DFT results

| compound | space group | functional | net magnetic moment [μB per atom] |
|---|---|---|---|
| Na<sub>3</sub>Ce<sub>3</sub>GeS<sub>8</sub> | R-3m | r2SCAN+rVV10 | 0.1 |
| Rb<sub>6</sub>TiF<sub>12</sub> | R-3 | DFT-r2SCAN | 0.1 |
| K<sub>3</sub>Ce<sub>3</sub>HfS<sub>8</sub> | R-3m | r2SCAN+rVV10 | 0.1 |
| Gd<sub>4</sub>SnSe<sub>3</sub> | I4/mmm | r2SCAN+rVV10 | 0.0 |